Compound; Functional; Energy relative to the phase-separated binaries [meV per atom]
Ga4As3P (1.15 µm, 1e15 cm⁻³ doping); PBEsol; 6.2